formula  space group  case  method  remark  result  observed
hexagonal Cu3Pt(0001)  P63/mmc  film thickness 10.6 Å  r²SCAN+SOC  -  work function Φ 5.13 eV  -
hexagonal Ag3In2La  P63/mmc  point defect In_{Ag}⁰ (11-fold site), 36-site supercell  HSE06 hybrid DFT  -  electronic DOS in a window of about ±0.4 eV centered on the Fermi energy 0.319 states/eV per atom  -
monoclinic MgO4W  -  point defect Ag_{Mg}, on 1 of 4 sublattice sites  HSE06 hybrid DFT  -  computed largest energy gap near the Fermi level 1.995 eV; computed energy separation between the highest filled and lowest empty states 1.405 eV; net spin magnetisation per cell 1 Bohr magnetons; largest on-site spin moment 0.566 Bohr magnetons  undoped MgO4W (wolframite, P2/c): band gap 4.06 eV (direct, optical absorption)
CrRu2  Pnma  (100) surface, 10.3 Å film  rev-vdW-DF2  -  work function Φ 4.72 eV  -
monoclinic Br4CaLi2  C2/m  point defect Te_{Br} (3-fold site), on 1 of 20 sublattice sites  r²SCAN+D3(BJ)-ATM  -  net spin magnetisation per cell 1 Bohr magnetons; largest on-site spin moment 0.488 Bohr magnetons  -
tetragonal AgPdSi2Sr(100)  I-4m2  film thickness 6.5 Å  HSE06 hybrid DFT  -  work function Φ 3.87 eV  -
tetragonal CrKLiO4(100)  I-4  film thickness 5.5 Å  HSE12s  -  CBM depth below vacuum 2.16 eV  -
AuCuZn2  Pmmn  (100) surface, 6.6 Å film  HSE06 hybrid DFT  doubtful  electronic DOS in a window of about ±0.2 eV centered on the Fermi energy 0.296 states/eV per atom  -
Cu2GeTeSe2  Cmc21  -  MACE-MPA-0 (machine-learned potential)  -  polycrystalline shear modulus in the Voigt-Reuss-Hill approximation 18.95 GPa; Hill-averaged Young's modulus 50.44 GPa; highest Gamma-point phonon wavenumber of the calculated cell 229.6 cm^-1; energy of mixing ΔE_mix (reference states: Cu2GeSe3 and Cu2GeTe3, both in space group Cmc21) -6.269 meV/atom; Poisson's ratio ν_H in the Hill approximation 0.331; longitudinal wave velocity of the polycrystalline aggregate 3.666 km s⁻¹  -
β-AgAlO2  -  point defect Na_{Ag}, on 1 of 8 sublattice sites  HSE06 hybrid DFT  -  unit-cell edge length a 5.452 Å; length of lattice vector b 6.975 Å; lattice constant c 5.381 Å; average distance from the dopant site to its 4 nearest neighbors 2.359 Å; lattice volume change on a per-atom basis -0.454 %  -
monoclinic Se12Ta7  C2/m  point defect Br_{Se} (site 2 of 4), on 1 of 24 sublattice sites  HSE06+D3(BJ)  -  electronic DOS in a window of about ±0.4 eV centered on the Fermi energy 0.313 states/eV per atom  -
Cs2TlVF6  -  (110) film, about 13 Å thick, with Br for the outermost F  DFT (PBEsol)  -  avg. NN distance r_NN 2.277 Å; vertical height h between the lowest and highest atoms 13.33 Å; distance from a substituent to the closest unsubstituted atom of the slab 2.446 Å  -